Task: estimate the revPBE result for the AuYS₂ (112̄0) surface in #156 (4.4 Å thick) (remark: doubtful: it includes the strain energy of another functional's geometry).
Answer: γ_surf 0.17 J/m2

Q: What does MACE-MPA-0 (machine-learned potential) give for the Ag₃Cd (100) surface in #58 (5.0 Å thick)?
A: The γ_surf is 0.64 J/m2.

Q: What does BLYP give for the PbSnTe₂ (112̄0) surface in #166 (9.2 Å thick) (remark: doubtful: it includes the strain energy of another functional's geometry)?
A: The γ_surf is 0.04 J/m2.

Q: What does PET-OMat-S (machine-learned potential) give for the TiWO₄ (100) surface in #113 (9.6 Å thick)?
A: The γ_surf is 1.14 J/m2.

Q: What does PBEsol give for the (111) surface of Pt3Hg in Pm-3m (4.6 Å film)?
A: The γ_surf is 1.36 J/m2.

Task: estimate the LDA result for the L12 Fe₃Ge (111) surface (8.3 Å thick) (remark: doubtful: it includes the strain energy of another functional's geometry).
Answer: γ_surf 2.05 J/m2

Task: estimate the LAK result for the SrCaTe₂ (110) surface in #123 (19.4 Å thick) (remark: doubtful: it includes the strain energy of another functional's geometry).
Answer: γ_surf 0.32 J/m2

Q: What does PET-OMAD-S (machine-learned potential) give for the (100) surface of Si2CN4 in Aea2 (8.3 Å film)?
A: The γ_surf is 1.27 J/m2.